First-principles data

According to rev-vdW-DF2, Pb₂SnCl₆ (R-3m, #166) has a volume of 30 Å³ per atom. According to PET-MAD-S 1.6 (machine-learned potential), TaRu₂Si (P4/mmm, #123) has a volume of 14 Å³ per atom. According to r2SCAN+SOC, AgAl₅ (P-62m, #189) has a volume of 16 Å³ per atom. At the PET-OMat-S (machine-learned potential) level, Ni₅Cd (P4/mmm, #123) shows a volume of 12 Å³ per atom.